{"formula": "fcc Au(111)/chalcopyrite CuAlTe2(110), fit 2", "xc": "r2SCAN+rVV10", "remark": "this method failed a lab check: work of separation", "work per unit area to separate the interface into two free surfaces [J/m2]": 0.994}
{"formula": "interface between Ru(0001) and Y2SiO5(001)", "xc": "r2SCAN+rVV10", "remark": "this method failed a lab check: a work of adhesion's change between two substrates", "reversible work per unit area to separate the interface into two free surfaces [J/m2]": 1.21, "work of adhesion (capped at twice the metal surface energy) [J/m2]": 1.21, "contact angle [°]": 129}
{"formula": "hexagonal Mg(0001)/hexagonal Hf(0001)", "xc": "r2SCAN+rVV10", "work per unit area to separate the interface into two free surfaces [J/m2]": 2.71, "minimum interfacial distance [angstrom]": 3.18, "ΔΦ (film relative to the substrate) [eV]": -0.746}
{"formula": "P4/mmm MnIr(110) on Fm-3m Cu(110)", "xc": "r2SCAN+rVV10", "work per unit area to separate the interface into two free surfaces [J/m2]": 3.62, "minimum interfacial distance [angstrom]": 2.39, "ΔΦ (film relative to the substrate) [eV]": 0.338}
{"formula": "rock-salt MgO(100)/rock-salt LuN(100)", "xc": "r2SCAN+rVV10", "work per unit area to separate the interface into two free surfaces [J/m2]": 0.606, "minimum interfacial distance [angstrom]": 2.46, "interface dipole potential [eV]": -0.397}
{"formula": "cubic ScS(100)/cubic ZnS(110)", "xc": "r2SCAN+rVV10", "remark": "this method failed a lab check: work of separation", "work per unit area to separate the interface into two free surfaces [J/m2]": 0.748}
{"formula": "fcc Ag(111)/tetragonal ZnF2(100), fit 2", "xc": "r2SCAN+rVV10", "remark": "this method failed a lab check: work of separation", "work per unit area to separate the interface into two free surfaces [J/m2]": 0.483}
{"formula": "Pnma MoO3(100) on P-3m1 CaMg2As2(0001)", "xc": "r2SCAN+rVV10", "work per unit area to separate the interface into two free surfaces [J/m2]": 1.21, "minimum interfacial distance [angstrom]": 1.96, "interface dipole potential [eV]": 3.09}
{"formula": "γ-AgI(110)/cubic MgSe2(110), fit 2", "xc": "r2SCAN+rVV10", "work per unit area to separate the interface into two free surfaces [J/m2]": 0.795, "minimum interfacial distance [angstrom]": 2.62, "interface dipole potential [eV]": 0.301}
{"formula": "rutile RuO2(110)/zircon-type HfSiO4(100)", "xc": "r2SCAN+rVV10", "remark": "this method failed a lab check: work of separation", "work per unit area to separate the interface into two free surfaces [J/m2]": 0.879}
{"formula": "cubic BaF2(111)/corundum-type Mg4Nb2O9(0001)", "xc": "r2SCAN+rVV10", "work per unit area to separate the interface into two free surfaces [J/m2]": 0.800, "minimum interfacial distance [angstrom]": 1.94, "interface dipole potential [eV]": -0.624}
{"formula": "cubic ScN(100)/cubic Sc2O3(100)", "xc": "r2SCAN+rVV10", "work per unit area to separate the interface into two free surfaces [J/m2]": 1.19, "minimum interfacial distance [angstrom]": 2.04, "interface dipole potential [eV]": 0.274}
{"formula": "cubic NiAl(110)/cubic BaSnO3(100), fit 2", "xc": "r2SCAN+rVV10", "remark": "this method failed a lab check: work of separation", "work per unit area to separate the interface into two free surfaces [J/m2]": 2.21}
{"formula": "interface between Ir(111) and quartz-structured SiO2(0001)", "xc": "r2SCAN+rVV10", "remark": "this method failed a lab check: a work of adhesion's change between two substrates", "reversible work per unit area to separate the interface into two free surfaces [J/m2]": 0.370, "work of adhesion (capped at twice the metal surface energy) [J/m2]": 0.368, "contact angle [°]": 151}
{"formula": "cubic ZnSe(110)/orthorhombic InPO4(112)", "xc": "r2SCAN+rVV10", "work per unit area to separate the interface into two free surfaces [J/m2]": 0.386, "minimum interfacial distance [angstrom]": 1.97, "interface dipole potential [eV]": -0.391}
{"formula": "rhombohedral Al2O3(01-12)/rhombohedral InGaZnO4(11-20)", "xc": "r2SCAN+rVV10", "work per unit area to separate the interface into two free surfaces [J/m2]": 1.53, "minimum interfacial distance [angstrom]": 1.78, "interface dipole potential [eV]": 0.310}
{"formula": "hexagonal AlB2(0001)/α-Ti3AlC2(0001)", "xc": "r2SCAN+rVV10", "work per unit area to separate the interface into two free surfaces [J/m2]": 6.69, "minimum interfacial distance [angstrom]": 2.47, "ΔΦ (film relative to the substrate) [eV]": 1.19}
{"formula": "cubic SrTiO3(110)/monoclinic TiS3(10-1)", "xc": "r2SCAN+rVV10", "work per unit area to separate the interface into two free surfaces [J/m2]": 0.624, "minimum interfacial distance [angstrom]": 2.07, "interface dipole potential [eV]": -0.351}
{"formula": "cubic CuI(110)/post-perovskite CaPtO3(110)", "xc": "r2SCAN+rVV10", "work per unit area to separate the interface into two free surfaces [J/m2]": 0.895, "minimum interfacial distance [angstrom]": 1.84, "interface dipole potential [eV]": -0.0777}
{"formula": "P63mc BeO(10-10) on I41/amd Mg2NF(101), fit 2", "xc": "r2SCAN+rVV10", "work per unit area to separate the interface into two free surfaces [J/m2]": 0.957, "minimum interfacial distance [angstrom]": 1.68, "interface dipole potential [eV]": 1.34}
{"formula": "Pbcn Mo2C(010) on P-3m1 MgO2H2(0001)", "xc": "r2SCAN+rVV10", "remark": "this method failed a lab check: work of separation", "work per unit area to separate the interface into two free surfaces [J/m2]": 0.739}
{"formula": "rock-salt MgO(100)/cubic MgAl2O4(100)", "xc": "r2SCAN+rVV10", "work per unit area to separate the interface into two free surfaces [J/m2]": 0.350, "minimum interfacial distance [angstrom]": 1.86, "interface dipole potential [eV]": -0.936}
{"formula": "hexagonal Ru(10-10)/rutile IrO2(110), fit 4", "xc": "r2SCAN+rVV10", "work per unit area to separate the interface into two free surfaces [J/m2]": 3.23, "minimum interfacial distance [angstrom]": 1.83, "ΔΦ (film relative to the substrate) [eV]": -1.22}
{"formula": "cubic CaSe(100)/orthorhombic Al4CO4(010)", "xc": "r2SCAN+rVV10", "work per unit area to separate the interface into two free surfaces [J/m2]": 0.535, "minimum interfacial distance [angstrom]": 2.15, "interface dipole potential [eV]": -0.679}